Simulation summary

r2SCAN gives Rb4CaCd3F12 [Im-3m] a Pugh ratio (K/G) of 2.32, a longitudinal wave speed c_L of 4.66 km s⁻¹, a shear wave velocity of 2.44 km s⁻¹, a Debye velocity of 2.73 km s⁻¹, a Debye characteristic temperature of 314 K and a lower limit of lattice thermal conductivity of 0.79 W/m-K. r2SCAN+rVV10 predicts that cubic PdSb3 [Im-3] (remark: metallic, and in good metals electrons carry most of the heat) has a Pugh ratio (K/G) of 2.65, a longitudinal wave speed c_L of 4.03 km s⁻¹, a shear wave velocity of 2.02 km s⁻¹, a Debye velocity of 2.27 km s⁻¹, a Debye characteristic temperature of 226 K and a lower limit of lattice thermal conductivity of 0.51 W/m-K. r2SCAN+rVV10 predicts that monoclinic Ba2SrB2S6 [C2/m] has a Pugh ratio (K/G) of 2.61, a longitudinal wave speed c_L of 4.30 km s⁻¹, a shear wave velocity of 2.17 km s⁻¹, a Debye velocity of 2.43 km s⁻¹, a Debye characteristic temperature of 248 K and a lower limit of lattice thermal conductivity of 0.56 W/m-K. r2SCAN predicts that orthorhombic magnesium zirconium trioxide [Pnma] has a Pugh ratio (K/G) of 1.90, a longitudinal wave speed c_L of 7.92 km s⁻¹, a shear wave velocity of 4.40 km s⁻¹, a Debye velocity of 4.90 km s⁻¹, a Debye characteristic temperature of 648 K and a lower limit of lattice thermal conductivity of 1.8 W/m-K. r2SCAN predicts that monoclinic Zn5In [C2/m] (remark: metallic, and in good metals electrons carry most of the heat) has a Pugh ratio (K/G) of 3.21, a longitudinal wave speed c_L of 3.23 km s⁻¹, a shear wave velocity of 1.51 km s⁻¹, a Debye velocity of 1.71 km s⁻¹, a Debye characteristic temperature of 197 K and a lower limit of lattice thermal conductivity of 0.52 W/m-K. r2SCAN gives rhombohedral CaZr4S8 [R-3m] (remark: metallic, and in good metals electrons carry most of the heat) a Pugh ratio (K/G) of 1.42, a longitudinal wave speed c_L of 4.97 km s⁻¹, a shear wave velocity of 3.00 km s⁻¹, a Debye velocity of 3.32 km s⁻¹, a Debye characteristic temperature of 344 K and a lower limit of lattice thermal conductivity of 0.74 W/m-K. r2SCAN+rVV10 predicts that orthorhombic Cs3NbTe2S2 [Fmm2] has a Pugh ratio (K/G) of 2.92, a longitudinal wave speed c_L of 2.29 km s⁻¹, a shear wave velocity of 1.11 km s⁻¹, a Debye velocity of 1.25 km s⁻¹, a Debye characteristic temperature of 107 K and a lower limit of lattice thermal conductivity of 0.21 W/m-K. r2SCAN+U gives NaVO(PO4) [Pnma] a Pugh ratio (K/G) of 1.71, a longitudinal wave speed c_L of 7.23 km s⁻¹, a shear wave velocity of 4.15 km s⁻¹, a Debye velocity of 4.61 km s⁻¹, a Debye characteristic temperature of 610 K and a lower limit of lattice thermal conductivity of 1.7 W/m-K.